the reaction H2O* + O* → 2 OH* on Si-terminated CoSi2(111) by RPBE//rev-vdW-DF2 (remark: not checked against measurements) -> reaction energy E_rxn, non-interacting separate adsorbates -0.93 eV
reaction Ti(N(CH3)2)2(CH3)Cl* → Ti(N(CH3)2)2Cl* + CH3* on Al-terminated Al3Ti(110) by optB88-vdW//rev-vdW-DF2 (remark: this method puts whole depositions too far uphill) -> reaction energy E_rxn, non-interacting separate adsorbates -0.11 eV
otherwise clean Si(001)-2×1, reaction AsH* → As* + H* (decomposition of an adsorbed fragment; the group's H moves to a surface Si atom that is three or more bonds from its site) bridging neighbouring atoms of two dimers in one row (Si and Si), 2.36 nm² cell by r2SCAN+rVV10 (remark: not checked against measurements; the path was followed in a higher electronic state; the reference surface relaxed to a lower form) -> E_rxn -0.81 eV
the reaction H2* + Br* → HBr* + H* on Si-terminated C54-TiSi2(111) by rev-vdW-DF2 (remark: not checked against measurements) -> reaction energy E_rxn, non-interacting separate adsorbates 0.71 eV
the reaction CH4* → CH3* + H* on Ni/Si-terminated NiSi(111) by r2SCAN+rVV10//rev-vdW-DF2 (remark: not checked against measurements) -> reaction energy E_rxn, non-interacting separate adsorbates -1.16 eV
conversion of adsorbed CH2C(O)CHCHCHCH and adsorbed oxygen into adsorbed CH2C(O)CHCCHCH and adsorbed OH on Rh(111) by rev-vdW-DF2 (remark: not checked against measurements) -> reaction energy E_rxn, non-interacting separate adsorbates 0.22 eV
reaction Al(CH3CH(CH2)CH3)(acac)* → Al(CH3CH(CH2)CH3)* + acac* on Al-terminated RuAl(100), acac: acetylacetonate by optB88-vdW//rev-vdW-DF2 (remark: this method puts whole depositions too far uphill) -> reaction energy E_rxn, non-interacting separate adsorbates 2.09 eV
GaAs(110), with one OH on each top Ga and one H on each top As, etch step *Ga + *AsH + HF(g) + HF(g) → *Ga-F + *AsH-H + HF(g) (HF splitting its H-F bond over Ga and AsH, with a second HF as the proton's relay), 1.35 nm² surface cell by rev-vdW-DF2//r2SCAN+rVV10 (remark: not checked against measurements; an adsorbed atom ends beneath the surface; the surface is metastable, as it has a lower form) -> lowest reaction energy found among the sites, separated reactants to separated products -0.12 eV
surface reaction Zn(C2H5)2F_ads → Zn(C2H5)F_ads + C2H5_ads over Ru(0001) by optB88-vdW//rev-vdW-DF2 (remark: this method puts whole depositions too far uphill) -> reaction energy E_rxn, non-interacting separate adsorbates -0.54 eV
CH3NC(CH3)NCH2* ⟶ CH2NC(CH3)NCH2* + H* at the Ni-terminated (100) facet of δ-phase Ni2Si (lattice constants b < a < c) by rev-vdW-DF2 (remark: not checked against measurements) -> reaction energy E_rxn, non-interacting separate adsorbates 0.59 eV
amorphous As2Se3, reaction As-Se + H2O → As-OH + H-Se of one molecule with one As-Se bond, at one 2.5 Å bond picked as typical, with the attacked As bonded to 3 Se, and the leaving Se to 2 As at an angle of 88° to the bond by r2SCAN+rVV10 (remark: this method missed its lab check on reaction energies; a learned potential made the glass; the attacked bond doesn't fully break) -> energy of the product minus that of the free molecule plus the empty glass 0.77 eV
MoSi2(110) surface step CH3CH2CH2CH3(a) → CH3CH2CH2CH2(a) + H(a) (tetragonal phase, Mo/Si-terminated) by RPBE//rev-vdW-DF2 (remark: not checked against measurements) -> reaction energy E_rxn, non-interacting separate adsorbates 0.43 eV
reaction Al(MeCp)(CH3)* → Al(MeCp)* + CH3* on Al/Sc-terminated Al3Sc(111) by rev-vdW-DF2 (remark: this method puts whole depositions too far uphill) -> reaction energy E_rxn, non-interacting separate adsorbates -0.11 eV
Ge(100)-(2×1), with one Br on each dimer atom, etch step (*Ge)2(*GeBr)GeBr → the surface without it + GeBr2(g) (GeBr2 leaving, with its neighbour's Br), 1.28 nm² cell by RPBE//r2SCAN+rVV10 (remark: r2SCAN+rVV10 missed its lab check on desorption; for the first to leave a perfect terrace) -> reaction energy including product desorption 1.69 eV, reaction energy of the product desorption step -0.28 eV
the reaction CH3C(CH3)OH* → CH3C(CH3)O* + H* on Mo(110) by optB88-vdW//rev-vdW-DF2 (remark: not checked against measurements) -> reaction energy E_rxn, non-interacting separate adsorbates -1.36 eV
otherwise clean silicon (001)-2×1 surface with one germanium atom just beneath the site, reaction PH2* → PH* + H* (decomposition of an adsorbed fragment; the group's H moves to a surface Si atom that is two bonds from its site, and its P atom bonds to a surface Si atom that is bonded to its site) at the two atoms of one dimer (Si-PH2 and Si-H), 2.36 nm² surface cell by RPBE//r2SCAN+rVV10 (remark: not checked against measurements; a bare dimer is flat rather than buckled in some state) -> E_rxn 0.22 eV, ΔE_rxn, product at the best site found -0.56 eV